DFT results

| crystal | space group | theory | remark | ΔE_mix vs. Pnma SnZrS3 and Pnma SnHfS3 [meV atom⁻¹] |
|---|---|---|---|---|
| Sn4Hf3ZrS12 | Pm | CAM-B3LYP | doubtful: it includes the strain energy of another functional's geometry | 0.331 |
| ZrHfSn2S6 | Pmc21 | HSE06 hybrid DFT | doubtful: it includes the strain energy of another functional's geometry | 0.224 |